DFT results

We ran harmonic transition-state theory on RPBE//rev-vdW-DF2 on the reaction Ru(tmm)(CO)3* → Ru(CH2C(CH)CH2)(CO)3* + H* on Ru(10-11) (tmm: trimethylenemethane) and found that its decadic logarithm of the forward rate coefficient in s⁻¹ at 200 °C is 7.9, its decadic logarithm of the forward rate coefficient in s⁻¹ at 300 °C is 8.9, its decadic logarithm of the forward rate coefficient in s⁻¹ at 400 °C is 9.5, its log10 of the backward rate constant in site⁻¹ s⁻¹ at 300 °C and unit coverages is 1.4 and its base-10 logarithm of the reactive sticking coefficient at 300 °C is 0.0.

We ran harmonic transition-state theory on r2SCAN+rVV10//rev-vdW-DF2 on the dissociation step Al(CH₃)(a) → Al(a) + CH₃(a) on molybdenum (111) (remark: the same calculation in rev-vdW-DF2 missed its lab check on barriers) and found that its decadic logarithm of the forward rate coefficient in s⁻¹ at 200 °C is 9.9, its decadic logarithm of the forward rate coefficient in s⁻¹ at 300 °C is 10.5, its decadic logarithm of the forward rate coefficient in s⁻¹ at 400 °C is 11.0 and its log10 of the backward rate constant in site⁻¹ s⁻¹ at 300 °C and unit coverages is 8.5.